Within r2SCAN meta-GGA, Zr3SnO4F6 in Fm-3m is found to have a ∂Eg/∂p of -29.4 meV/GPa, a calculated dE_g/d ln V of 5.11 eV, a calculated logarithmic volume derivative of the minimum direct bandgap of 5.04 eV and a bulk modulus of 174 GPa.